Calculated properties

[r2SCAN] MgZnSe2 (space group R-3m, rhombohedral), (0001) biaxial strain, ε = +1%: computed E_g (direct) = 1.111 eV
[HSE06] MoN2 (space group P63/mmc), -2.4% uniaxial strain along [11-20]: computed E_g (direct) = 1.716 eV
[r²SCAN+rVV10] TeOBr2I2 (space group C2/m): mean atomic volume = 30.0 Å³ per atom
[PBEsol] WRu2Ir (space group Ama2, orthorhombic): incompressibility = 359 GPa
[r²SCAN+D3(BJ)+SOC] Ti3VC2As2 (space group P3m1, trigonal), using the Ti3VC2Sb2 cell parameters: N(E) within ~0.2 eV of E_F = 0.485 states/eV per atom
[PBEsol] Mg3Zn3S2Se2Te2 (space group C2, monoclinic): relative permittivity ε_r (electronic contribution, averaged over directions) = 6.228, static refractive index n(0) averaged over directions = 2.495
[vdW-DF3-opt2] K2Na2TiTe4 (space group C222, orthorhombic), +2% (100) biaxial strain, out-of-plane dimension fixed: computed E_g (direct) = 1.358 eV
[r2SCAN] TaBiO5 (space group C2/c, monoclinic): ΔH_f = -1.79 eV atom⁻¹
[HSE06+D3] HfZr3Cl8 (space group R3m, rhombohedral): lattice parameter a = 6.713 Å, c = 19.83 Å, volumetric mass density = 4.737 g cm⁻³, mean NN distance = 2.566 Å
[r2SCAN] YTiAl (space group P4/nmm), on the lattice of YHfAl: phonon-limited basal-plane resistivity at room temperature = 89.28 μΩ·cm, c-axis electron-phonon resistivity at room temperature = 122.7 μΩ·cm, electron-phonon mass enhancement parameter λ = 0.446, mean free path of electrons at room temperature = 2.313 nm
[PET-OMat-S (machine-learned potential)] Ba2Sb (space group I4/mmm), -1.5% uniaxial strain along [110]: ΔE vs. the undeformed cell = 1.145 meV/atom, σ_uniaxial (tensile > 0) = -0.567 GPa
[SevenNet-l3i5 (machine-learned potential)] Al7P2As3Bi2 (space group R3m, rhombohedral): lowest zone-center optical phonon frequency (negative if imaginary) = 23.92 1/cm